DFT results

MgY2O4 [I4/mmm] by PBEsol → CBM effective mass 0.51 m0
SnGe4Si7 [Cm], +1.5% axial strain in the [010] direction by r²SCAN → CBM effective mass 0.29 m0
Cd3MnS4 [Pmm2] by PBEsol → CBM effective mass 0.18 m0
SrPbTi2O6 [I-42m], (001) biaxial strain, ε∥ = +1%, ε⊥ = 0 by PBE (remark: doubtful) → CBM effective mass 0.62 m0
Cd2SSe [P3m1], -1% biaxial strain in the (0001) plane by optB88-vdW (remark: doubtful: the differences between the cells may be largely numerical noise or rounding) → CBM effective mass 0.07 m0
MgCdZn4O6 [Cm], -0.8% uniaxial strain along [010] by PBE+D3(BJ) → CBM effective mass 0.15 m0
PtS2, sheet, +1% biaxial strain in its plane by PBEsol (remark: doubtful: the k-points may have missed a band edge, or a crossing of bands) → CBM effective mass 0.36 m0
GaAlN2 [P3m1], +1.5% biaxial strain in the (11-20) plane, other dimensions held by LDA → CBM effective mass 0.24 m0
Al3P2As [Pmm2] by r²SCAN → CBM effective mass 0.31 m0
KRbInAgCl6 [F-43m] by PBEsol+D3 → CBM effective mass 0.26 m0
SiO2 [Pna21] by PBE+D3(BJ) → CBM effective mass 0.55 m0; vs experimental value: SiO2 (amorphous): electron mass = 0.5 m_e (film, tunnelling effective mass, thermally grown thin oxide, Fowler-Nordheim tunnelling)
HfTiS4 [P3m1] by rev-vdW-DF2 → CBM effective mass 0.96 m0